Simulation summary

Crystal  Case  Theory  Remark  Result
gaseous SiMe3(NCO)  name: (isocyanato)trimethylsilane  ωB97M-V//ωB97X-D3(BJ)  not checked against measurements  VIE 10.31 eV; ionization energy (adiabatic) 9.66 eV
gaseous AsHF2  name: difluoroarsine  CCSD(T)//ωB97X-D3(BJ)  -  VIE 11.35 eV
gaseous Mo(CO)3(CNMe)  name: tricarbonyl(methyl isocyanide)molybdenum  B2GP-PLYP-D3(BJ)//ωB97X-D3(BJ)  -  VIE 7.59 eV
gaseous Co(allyl)(CO)  name: (allyl)(carbonyl)cobalt  B2GP-PLYP-D3(BJ)//ωB97X-D3(BJ)  not checked against measurements  VIE 7.22 eV; ionization energy (adiabatic) 7.09 eV